{"compound": "Ga3ScO6", "space_group": "R32", "method": "MACE-MPA-0+D3(BJ) (machine-learned potential)", "bulk elastic modulus [GPa]": 196}
{"compound": "YAlN2", "space_group": "R-3m", "method": "PBE", "bulk elastic modulus [GPa]": 186}
{"compound": "BaCd2Sb2 (barium cadmium antimonide)", "space_group": "P-3m1, No. 164", "method": "PBE", "bulk elastic modulus [GPa]": 36}
{"compound": "InGaS3 (indium gallium sulfide)", "space_group": "P63/mmc, No. 194", "method": "PET-OMAD-S (machine-learned potential)", "bulk elastic modulus [GPa]": 76}
{"compound": "Ba2TiPbO6 (barium titanium lead oxide)", "space_group": "Fm-3m, No. 225", "method": "MACE-MPA-0 (machine-learned potential)", "bulk elastic modulus [GPa]": 131}
{"compound": "Mg3Cs2N2Se", "space_group": "P6/mmm, No. 191", "method": "MACE-MPA-0 (machine-learned potential)", "bulk elastic modulus [GPa]": 23}
{"compound": "SiC", "space_group": "C2/m", "method": "r2SCAN", "bulk elastic modulus [GPa]": 201, "observed": "SiC (β (cubic), F-43m): bulk modulus 224 GPa"}
{"compound": "Cd4SSe2Te", "space_group": "Cm, No. 8", "method": "PET-MAD-S 1.6 (machine-learned potential)", "bulk elastic modulus [GPa]": 47}